First-principles data

We ran SCAN on CdMnTe2 (space group R3m) (at 1.5 GPa) (remark: doubtful: it includes the strain energy of another functional's geometry) and found that its enthalpy relative to the P3m1 phase is -4.92 meV atom⁻¹.

We ran LDA on CuAsO2 (space group #71) (P = 4 GPa) (remark: doubtful: it includes the strain energy of another functional's geometry) and found that its enthalpy relative to the P3m1 phase is -103.8 meV atom⁻¹.